Simulation summary

InMe3 adsorbed on α-cristobalite SiO2(101) with 4.9 Si-H per nm², coverage 0.61 per nm², intact by ωB97M-V//r2SCAN+rVV10 (remark: not checked against measurements) => adsorbate binding energy E_b (more negative = stronger binding) -0.60 eV
W(CO)₆ adsorbed at the bare (001) face of monoclinic HfO₂, coverage 0.95 per nm², intact by RPBE-D3//r2SCAN+rVV10 (remark: not checked against measurements; the surface is metastable, as it has a lower form; a bond of the surface opens) => adsorbate binding energy E_b (more negative = stronger binding) -1.29 eV
NH2 adsorbed on bare monoclinic ZrO2(001), coverage 0.93 per nm², intact by ωB97M-V//r2SCAN+rVV10 (remark: not checked against measurements; the surface is metastable, as it has a lower form) => adsorbate binding energy E_b (more negative = stronger binding) -1.42 eV
I adsorbed as a single atom on θ-CuAl₂(001), Al-terminated, precovered with 21.9 Cu per square nanometre, 1.46 nm² cell by optB88-vdW//rev-vdW-DF2 (remark: the same calculation in rev-vdW-DF2 missed its lab check on clean surfaces; the surface itself rearranges; the layer rearranges into a lower form than its reference; the layer is metastable) => adsorption energy ΔE_ads (exothermic negative) -2.29 eV, ΔΔE_ads vs. clean surface (positive = weaker binding) 0.54 eV
NiCp2 adsorbed on Al-terminated Ni2Al3(10-11) by RPBE//rev-vdW-DF2 (remark: the same calculation in rev-vdW-DF2 missed its lab check) => adsorption energy ΔE_ads (exothermic negative) -0.85 eV, formation energy referenced to solid Ni and gas-phase CH₄ and H₂ 13.11 eV
Ru(C6H6)(tmm) adsorbed on Ru(0001) precovered with 10.1 O per nm², 1.59 nm² cell, tmm: trimethylenemethane by r2SCAN+rVV10//rev-vdW-DF2 (remark: the same calculation in rev-vdW-DF2 missed its lab check on clean surfaces) => adsorption energy ΔE_ads (exothermic negative) -1.38 eV, ΔΔE_ads vs. clean surface (positive = weaker binding) 0.71 eV
cyclo[C(CO)CHCHCHCH]* on Ir(100) by optB88-vdW//rev-vdW-DF2 (remark: the same calculation in rev-vdW-DF2 missed its lab check) => adsorption energy ΔE_ads (exothermic negative) -3.90 eV, energy of formation from H₂O(g), CH₄(g) and H₂(g) 5.16 eV
adsorbed NH₂ on a bare β-Si₃N₄ (101̄0) surface, coverage 0.76 per nm², intact by r2SCAN+rVV10 in VASP (remark: not checked against measurements; a bond of the surface opens) => adsorbate binding energy E_b (more negative = stronger binding) -4.81 eV